DFT results

When TaSnS2Se2 in Pm is calculated with PBE+D3(BJ), the D(E) averaged from about 0.4 eV below to about 0.4 eV above EF is 0.331 states/eV per atom.
We ran LDA on the Sc_Lu defect in B2 LuIr (dopant: Sc, 25%) (remark: doubtful) and found that its D(E) averaged from about 0.4 eV below to about 0.4 eV above EF is 0.380 states/eV per atom.